Simulation summary

Within r2SCAN, NaLiNb2O6 (R3) (remark: doubtful: it includes the strain energy of another functional's geometry) is found to have an excess enthalpy over a mechanical mixture of R3c LiNbO₃ and R3c NaNbO₃ of 15.54 meV per atom.